Within r2SCAN, one impact of a neutral 14.3 eV Xe atom on pristine platinum (111) surface (incident axis tilted 45° from the surface normal, two top-layer Pt atoms 0.89 and 1.11 Å off axis, slab T = 0 K, at the time step of largest force on the projectile) (remark: not checked against measurements; one trajectory, not a mean) is found to have an E$_{pot}$ relative to the resting slab plus the isolated projectile of 6.78 eV.